Calculated properties

| Crystal | Symmetry | Functional | Remark | Result | experimental value |
|---|---|---|---|---|---|
| triclinic CuMg8Mn7O24 | P-1 | r²SCAN+U | the magnetic order is undecided | largest atom-resolved magnetic moment 2.64 Bohr magnetons | - |
| monoclinic Ni23Ge6Se4 | Cm | r²SCAN+rVV10 | - | largest atom-resolved magnetic moment 0.17 Bohr magnetons; saturation magnetization 0.00 T; absolute value of the spin polarization at EF 2 % | - |
| cubic LiBa4Ni | F-43m | DFT (r2SCAN) | - | largest atom-resolved magnetic moment 0.07 Bohr magnetons; saturation magnetization 0.03 T; absolute value of the spin polarization at EF 31 % | - |
| triclinic NaTl23Cu7MoBr48 | P-1 | r²SCAN+U+rVV10 | the magnetic order is undecided | largest atom-resolved magnetic moment 2.29 Bohr magnetons; saturation magnetization 0.01 T; lowest energy among non-FM spin configurations, referenced to FM 0.0 meV per magnetic atom | - |
| Mn3Si | I4/mmm | r²SCANh | - | largest atom-resolved magnetic moment 4.02 Bohr magnetons; saturation magnetization 0.63 T | Mn3Si (DO3, Fm-3m): ordered moment 1.7 μB (for Mn, B site, neutron diffraction) |
| trigonal Co45Pt15N8 | P-3m1 | DFT (r2SCAN) | - | largest atom-resolved magnetic moment 2.03 Bohr magnetons; saturation magnetization 1.37 T; absolute value of the spin polarization at EF 65 %; lowest energy among non-FM spin configurations, referenced to FM 10 meV per magnetic atom | - |
| rhombohedral YCrF6 | R-3 | DFT (r2SCAN) | the magnetic order is undecided | largest atom-resolved magnetic moment 2.40 Bohr magnetons; saturation magnetization 0.00 T; lowest energy among non-FM spin configurations, referenced to FM 0.0 meV per magnetic atom | - |
| cubic Ba8HfIr4Ta3O24 | Pm-3m | DFT (r2SCAN) | - | largest atom-resolved magnetic moment 0.15 Bohr magnetons; saturation magnetization 0.02 T; absolute value of the spin polarization at EF 71 %; lowest energy among non-FM spin configurations, referenced to FM 6 meV per magnetic atom | - |
| monoclinic CdFe16Ge7O32 | Cm | r²SCAN+U | the magnetic order is undecided | largest atom-resolved magnetic moment 3.74 Bohr magnetons; absolute value of the spin polarization at EF 0.00 %; lowest energy among non-FM spin configurations, referenced to FM -36 meV per magnetic atom | - |
| orthorhombic Co3Si | Cmcm | DFT (r2SCAN) | the magnetic order is undecided | largest atom-resolved magnetic moment 1.94 Bohr magnetons; saturation magnetization 0.95 T; absolute value of the spin polarization at EF 3 % | - |
| tetragonal Pt2NiAl | P4/mmm | DFT (r2SCAN) | - | largest atom-resolved magnetic moment 0.70 Bohr magnetons; saturation magnetization 0.18 T; absolute value of the spin polarization at EF 52 %; lowest energy among non-FM spin configurations, referenced to FM 13 meV per magnetic atom | - |
| monoclinic Ba3IrO6 | P2_1/c | DFT (r2SCAN) | - | largest atom-resolved magnetic moment 1.19 Bohr magnetons; saturation magnetization 0.00 T; lowest energy among non-FM spin configurations, referenced to FM -24 meV per magnetic atom | - |